{"formula": "W(110) with one threefold-site O atom per two top-layer W atoms (2×1 periodicity)", "case": "surface W atom (bonded to H, O and 10 W, and to O of the adsorbate; 1.1 Å below the adsorbate-free surface's top heavy atom) beside the adsorbed product of the step H2O → OH* + H* (H2O dissociates at a bond to H), adsorbed at an areal density of 0.88/nm²", "xc": "r²SCAN+rVV10", "remark": "the product may have lower forms", "r(W-H) [angstrom]": 1.84, "r(W-O) [angstrom]": 2.10, "minimum W–W bond length [angstrom]": 2.66, "maximum W–W bond length [angstrom]": 3.25, "tungsten–oxygen bond distance to the adsorbate [angstrom]": 2.26}